According to HSE, a vacancy of O next to a vacancy of Zr in HfZrO4 (space group Pc) (polar orthorhombic phase, Hf and Zr in alternate (001) planes, charge -1, spin 1/2, on the O site with 1 Hf and 2 Zr at a mean 2.11 Å, about C1 symmetry, nucleus: Zr with 8 O at 2.04 to 2.73 Å, 2.73 Å from the atom with the most spin) (remark: this charge is never the stable one; the isotropic part is numerically unsure by about 3 MHz; the isotropic part lacks core polarization) has an isotropic ⁹¹Zr hyperfine coupling a of 4.76 MHz.
According to r2SCAN+rVV10//rev-vdW-DF2, the reaction SiCl* + H* → HCl* + Si* on Rh(111) (remark: the same calculation in rev-vdW-DF2 missed its lab check; only an estimate, as no saddle converged; the slab's lower magnetic state isn't used) has an activation barrier from the separately adsorbed reactants of 1.82 eV.
According to r²SCAN, vacant O site in amorphous In–Ga–Zn oxide (In:Ga:Zn = 3:1:1) (mean over samples) (remark: a learned potential made the glass; not checked against measurements) has a long-range migration barrier from the deepest site (charge +2) of 1.31 eV.
At the LAK on r2SCAN geometries level, an O atom (bonded to 4 In at 2.17 to 2.23 Å) in amorphous In-Zn oxide (In:Zn = 2:1) (defect-free, quenched sample 1) (remark: such values missed their lab check; a learned potential made the glass) shows a quadrupole coupling C_Q of ¹⁷O of -1.80 MHz.
At the r2SCAN-D4//ωB97X-D3(BJ) level, NH⁻ formation from HN₃ by gas-phase DEA with loss of neutral N₂ (parent molecule: hydrazoic acid) (remark: not checked against measurements) shows a thermochemical threshold energy at 0 K of 0.76 eV.
According to transition-state theory on optB88-vdW//r2SCAN+rVV10, MoO2Cl2 adsorbed on a full inhibitor layer of (dimethylamino)trimethylsilane (bound by SiMe3(NMe2) + H* → SiC3H9* + C2H7N; 3.9 per nm²) on a-Ta₂O₅ slab with 4.7 surface OH per nm² (10 Pa gas pressure, 1.27 nm² cell) (remark: not checked against measurements; one patch of a glass that a learned potential made; the slab has a lower form; with estimated vibrations) has a log10 of the equilibrium fractional coverage by the intact molecule, ignoring reactions (400 °C) of -9.4.
At the scalar-relativistic LDA level, an isolated Fe⁰–Bi⁰ atom pair (lowest-lying state found, measured from the free-atom dissociation limit) (remark: not checked against measurements) shows an interaction energy (0.8 Å apart) of 481.8 eV and an interaction energy (0.9 Å apart) of 299.5 eV.
According to r²SCAN, an added Ti atom in a-Ru₈₀P₂₀ (relaxed from the largest voids, site-averaged) (remark: not checked against measurements; a learned potential made the glass; other atoms move most in some hops) has a solution energy at the easiest hop's saddle (against bulk Ti) of 0.62 eV.
At the transition-state theory on HSE06-D3(BJ)//r2SCAN+rVV10 level, the reaction [C2H3O2]* + AlMe3 → Me* + [C2H3O2]AlMe2* (AlMe3 = trimethylaluminium) at a full inhibitor layer of acetic acid (bound by AcOH + OH* → C2H3O2* + H2O; 5.4 per nm²), less one molecule per cell, on a-Al₂O₃ slab with 7.2 surface OH per nm² (10 Pa gas pressure, 1.11 nm² cell) (remark: not checked against measurements; one patch of a glass that a learned potential made; the reference layer relaxed to a lower form; the slab has a lower form; with estimated vibrations) shows a log10 of the rate constant of the reaction from the adsorbed state in s⁻¹ (250 °C) of -6.4.
According to ωB97M-V without VV10//ωB97X-D3(BJ), gaseous GeH2Me2 (name: dimethylgermane) (remark: not checked against measurements) has a mean static electronic polarizability of 8.81 Å³.
At the ωB97M-V//ωB97X-D3(BJ) level, the reaction CHF₂Cl(g) + e⁻ → CHFCl⁺(g) + F⁻(g) + e⁻ (remark: not checked against measurements) shows a thermochemical threshold energy at 0 K of 10.07 eV.
At the ωB97M-V//ωB97X-D3(BJ) level, cleavage of the Ta(NH₂)–NH₂ bond in gas-phase Ta(NH₂)₂ (remark: not checked against measurements) shows a bond dissociation energy at 0 K of 4.38 eV.
According to HSE06 on r2SCAN geometries, a Ga atom (bonded to 4 O; 3.14 Å from the defect) at an O vacancy holding two H (charge +2; as one H on metal and a hydroxyl; the missing O was bonded to 1 In and 2 Ga; nearest metals Ga at 1.7 Å, In at 2.2 Å, Ga at 2.5 Å, Zn at 3.0 Å and Ga at 3.5 Å) in InGaZnO₄ (amorphous, low density, 5.53 g/cm³) (remark: such values missed their lab check; a learned potential made the glass) has a quadrupole coupling C_Q of ⁷¹Ga of -13.6 MHz.
At the HSE level, a •C≡Si3 center with F added close to the interface of Al₂O₃ with (0001)-oriented 4H-SiC (d = 1.1 Å into 4H-SiC, interface 2: Al₂O₃/C-face 4H-SiC(0001̄)) (remark: one site in one model; the site was built around H, so may be tight; a lower structure may be missing; the passivant also bonds to other atoms; not checked against measurements) shows a binding energy (positive if bound) relative to a free F atom (charge 0 before and after) of 3.33 eV, a binding energy (positive if bound) relative to a free F atom (Fermi level at the VBM of 4H-SiC) of 3.33 eV, a binding energy (positive if bound) relative to a free F atom (Fermi level at mid-gap of 4H-SiC) of 3.03 eV and a binding energy (positive if bound) relative to a free F atom (Fermi level at the CBM of 4H-SiC) of 1.46 eV.
According to RPBE//r2SCAN+rVV10, the etch step (*Si)3SiCl + HF(g) → (*Si)2SiClF + *SiH (HF breaking the Si-Si back bond) on Cl-terminated Si(111) with one Cl per top-layer Si atom (cell area 1.15 nm²) (remark: not checked against measurements; other bonds change too) has a reaction energy (from the separated reactants to the product) of 0.88 eV.
At the HSE06+rVV10 on r2SCAN+rVV10 geometries level, a lone Mo atom on free-standing graphene with a N–O alternately co-doped double vacancy (4 rim atoms substituted) (remark: the same calculation in r2SCAN+rVV10 missed its lab check) shows an energy relative to the free atom (at the transition state for passing through) of -2.74 eV and an energy relative to an adatom on the pristine sheet (at the transition state for passing through) of -2.48 eV.
According to ωB97X-D3(BJ), gaseous Mo(O)Me⁻ (triplet, anion of: methyloxomolybdenum) (remark: a ground state's spin is unsure) has a Hirshfeld charge on the Mo atom of -0.12 e, a Hirshfeld charge on the O atom of -0.49 e, a Hirshfeld charge on the methyl ligand of -0.39 e, a Hirshfeld spin population on the Mo atom of 1.98, a Hirshfeld spin population on the O atom of -0.02 and a Hirshfeld spin population on the methyl ligand of 0.04.
At the r2SCAN+rVV10 level, HfO₂ (polar orthorhombic Pca2₁) doped with Mn on 3.12% of the cation sublattice and charge-balanced by vacancies on 1.56% of O sites (no applied stress, Hf₃₁MnO₆₃ quasirandom supercell (one configuration), homogeneous reversal via polar-spacer layer interchange) (remark: another path to the same state is lower) shows a volume per cation site (at the transition state) of 35.22 Å³ and a calculated band gap (at the transition state) of 1.96 eV.
At the r2SCAN+rVV10 level, wurtzite GaN doped with Sc (25% of all cation sites), with the dopants filling adjacent c-planes in sequence (relaxed lattice, Ga₃₆Sc₁₂N₄₈ simulation cell) (remark: the same calculation in HSE06 missed its lab check) shows a calculated band gap (counting any defect levels) of 2.58 eV.
At the optB88-vdW//rev-vdW-DF2 level, CH3CHC adsorbed on Si-terminated hexagonal MoSi2(10-11) (remark: the same calculation in rev-vdW-DF2 missed its lab check) shows a formation energy (against CH4(g) and H2(g)) of 2.41 eV.
According to HSE06 ΔSCF on r2SCAN+rVV10 geometries, a surface N atom (bonded to 2 H and Si, and to Hf of the adsorbate; 0.1 Å below the adsorbate-free surface's top heavy atom; one of 2 alike) beside the adsorbed product of the step N-H* + HfCl4 → N-HfCl3* + HCl on (101) facet of SiO₂ in the α-cristobalite phase capped with 4.9 NH₂ per nm² (at a coverage of 0.61/nm²) (remark: its lab check passed, but had no case like this; one of several forms of this termination; the surface is metastable, as it has a lower form; the product may have lower forms) has a core-level N 1s binding energy (from the vacuum level of the adsorbate-free surface, calibrated to one measured line) of 403.28 eV.
At the r²SCAN level, indium phosphide (space group F4̄3m, #216) (uniaxial tension along [100] superimposed on a constant hydrostatic pressure of 8 GPa, other stress components relaxed, stress and strain relative to the hydrostatic state) shows a lowest phonon frequency (over a small supercell's wavevectors without the translations, negative if imaginary, at 12.5% tensile strain) of 1.62 THz and a lowest phonon frequency (over a small supercell's wavevectors without the translations, negative if imaginary, at 17.5% tensile strain) of 1.67 THz.
At the r²SCAN level, a S–O defect pair (S_{O}–Oᵢ) in m-hafnium oxide (charge -2, on the O site with 3 Hf at 2.04 to 2.14 Å, atom: S with 5 Hf at 2.40 to 3.07 Å and 9 O at 2.60 to 3.01 Å, part of the defect) shows a Bader charge of S (ground state) of -1.10 e.
At the HSE level, a Si atom (bonded to 3 O at 1.60 to 1.61 Å and 1 Cl at 2.02 Å; bonded to the added Cl; 3.8 Å into the amorphous SiO2 from the interface) at an O dangling bond (backed by one Si) with Cl in place of the O (charge 0; 4.0 Å into the amorphous SiO2 from the interface) in a stack of SiO2 on Si(001) (remark: one small model of the interface) shows an intrinsic-atomic-orbital (IAO) charge of Si (ground state) of 1.68 e.